{"formula": "zinc-blende InP", "case": "Se-vacancy pair (Se_P–V_In), charge state -2", "xc": "r2SCAN", "Bader charge of P (mean over 3 atoms 2.8 Å from the defect's centre) [e]": -0.67, "Bader charge of In (mean over 3 atoms 3.3 Å from the defect's centre) [e]": 0.85, "Bader charge of In (mean over 6 atoms 4.2 Å from the defect's centre) [e]": 0.79, "Bader charge of In (mean over 3 atoms 5.0 Å from the defect's centre) [e]": 0.79}